Computed values

willemite-II Si3N4 in I-43d, neutral O interstitial, 28-atom cell, N-rich | DFT-LDA (remark: doubtful: it includes the strain energy of another functional's geometry) | defect formation enthalpy ΔHf: 1.3 eV
HfWO₄, thin (010)-oriented layer, ~10 Å slab cut parallel to {110} of the tetragonal parent structure, with Se occupying the outermost O sites | GGA-PBEsol | work function: 4.1 eV
orthorhombic cerium monosilicide (CeSi) in No. 62, (010) surface plane, 5.8 Å slab | GGA-PBEsol | work function: 3.3 eV
beta-anhydrous magnesium sulfate, point defect N(O) (site 2 of 3), 6.25% N doping | PBE0@PBE | calculated widest gap in the density of states around EF: 4.345 eV | calculated energy gap between occupied and unoccupied states: 3.542 eV | total spin magnetic moment of the cell: 1 μB | largest single-site spin moment (m_max): 0.269 μB
orthorhombic MoPt₂Si₃ in No. 26, point defect Pd(Pt) (5-fold site), 25% Pd doping | GGA-PBE | electronic density of states near the Fermi level (within about 0.4 eV): 0.215 states/eV per atom
monoclinic NaLi₅Cl₄Br₂ in No. 12 | WC (remark: doubtful: it includes the strain energy of another functional's geometry) | E_form: -1.8 eV atom⁻¹
titanium monosilicide (TiSi), thin (010)-oriented layer, thickness ≈ 8 Å, Hf substituted for the outermost Ti | AM05 | electronic density of states near the Fermi level (within about 0.2 eV): 0.731 states/eV per atom
Ba2PdO3 in Immm, (100) surface, 3.9 Å film | GGA-PBE | surface energy σ: 0.6 J m-2
ZrSnS4 in P2/m | PBE+D3(BJ) | bulk modulus B0: 35 GPa
monoclinic Ga₂Al₂Sb₃As in No. 8 | PW91 (remark: doubtful: the gap is so narrow that the bands may be inverted) | me*: 0.03 m₀
cubic palladium ditelluride (PdTe₂) in No. 205, (001) surface plane, 6.6 Å slab | DFT-LDA | calculated smallest direct gap: 0.422 eV
monoclinic manganese thiophosphate (MnPS₃) in No. 12 | rVV10 (remark: not the ground state) | V/N: 21 Å^3/atom
orthorhombic AlB₂P₃ in No. 36, (110) surface plane, 15.5 Å slab | DFT-LDA | CBM depth below vacuum: 4.3 eV
trigonal MgCdS₂ in No. 156, (112̄0) surface plane, 8.2 Å slab | GGA-PBEsol | CBM depth below vacuum: 3.7 eV
cubic mercury(II) telluride in No. 216 | PET-MAD-S 1.6 (machine-learned potential) | longitudinal sound velocity vl (polycrystalline): 2.548 km/s | shear sound speed (polycrystalline): 1.075 km/s | ΘD (elastic): 110.0 K; vs expt.: longitudinal speed of sound = 2.76 km/s (298 K), Debye temperature = 141.5 K
monoclinic Ga₅As₃Sb₂ in No. 8 | SCAN | calculated electronic band gap: 0.0 eV; vs expt.: GaAs0.6Sb0.4 (alloy, F-43m): band gap = 0.95 eV (298 K, E0 transition; flash-evaporated films and bulk samples, optical measurement)